DFT results

substitutional N at the O site in a-InGaZnO with In:Ga:Zn = 5:1:3 (site: O, original bond lengths: O–Zn 1.91 and 1.98 Å, O–In 2.16 and 2.23 Å) was studied in r2SCAN meta-GGA (remark: a learned potential made the glass; not checked against measurements, and a related check on crystals missed; a single hole may be bound too weakly; one site in one model), where its effective correlation energy U equals -0.12 eV.